| compound | symmetry | system | method | density of states within about 0.2 eV of the Fermi level [states/eV per atom] |
|---|---|---|---|---|
| PdNiGe | Pmn21 | (100) slab, d_slab = 7.8 Å | DFT (PBEsol) | 0.618 |